Calculated properties

Within HSE06-D3(BJ)//r2SCAN+rVV10, the etch step (*NH)2(*O)Si(OH) + HF(g) → (*NH)2SiF(OH) + *OH (HF breaking the Si-O back bond) on a-Si$_2$N$_2$O with coverages of 1.7 nm⁻² for NH$_2$, 3.4 nm⁻² for OH and 3.4 nm⁻² for NH (1.18 nm² slab cell, reaction at the Si with starting bonds of 1.62 and 1.66 Å to O and 1.70 and 1.73 Å to N, of which the 1.66 Å one is cleaved) (remark: not checked against measurements; its edge-sharing tetrahedra may be unusually reactive; one patch of a glass that a learned potential made; one site of one small amorphous model; the product has a lower form; the surface is metastable, as it has a lower form) is found to have a reaction energy ΔE$_r$ (product relative to isolated reactants) of -0.41 eV.